Simulation summary

Q: What does HSE06 give for B substituting for C neighboring F in an interstitial position (B$_{C}$–F$_{i}$) in 4H-SiC (P6$_{3}$mc) (4H polytype, charge -1, spin 1/2, on the quasi-cubic site of C, about Cs symmetry, nucleus: C with 4 Si at 1.88 to 1.90 Å, 3.04 Å from the atom with the most spin, mean of 2 alike) (remark: this charge is never the stable one)?
A: The ¹³C hyperfine A-tensor eigenvalue closest to zero is 7.53 MHz, the ¹³C hyperfine tensor eigenvalue with the second-largest absolute value is 7.66 MHz, the largest-magnitude principal value of the ¹³C hyperfine tensor is 16.2 MHz and the core-polarization correction to the ¹³C Fermi-contact hyperfine coupling is -2.60 MHz.